GaRuO4 [P21/c] | r2SCAN | bulk modulus K: 225 GPa
SnTe [Pnma] | r²SCAN+rVV10 | bulk modulus K: 25 GPa [expt.: SnTe (cubic, Fm-3m): bulk modulus = 43.5 GPa (300 K)]
Fe2Al3Si3 [P21/c] | r2SCAN | bulk modulus K: 157 GPa
C15 HfW2 [Fd-3m] | r2SCAN | bulk modulus K: 232 GPa
Hf₂Ni₂Si₃ [Cmcm] | r2SCAN | bulk modulus K: 180 GPa
MgFe2O(PO4)2 [Pnma] | r²SCAN+U | bulk modulus K: 79 GPa
ZrTi₂N₃ [Immm] | r2SCAN | bulk modulus K: 275 GPa
Ca₅P₈ [C2/m] | r2SCAN | bulk modulus K: 56 GPa
SrBi₂O₆ [P3̄1m] | r2SCAN | bulk modulus K: 83 GPa
Zr₂Be₁₇ [R3̄m] | r2SCAN | bulk modulus K: 130 GPa
AgSb₂Te₄ [R3̄m] | r²SCAN+rVV10 | bulk modulus K: 38 GPa
Ti₂SnO₆ [C2/m] | r2SCAN | bulk modulus K: 181 GPa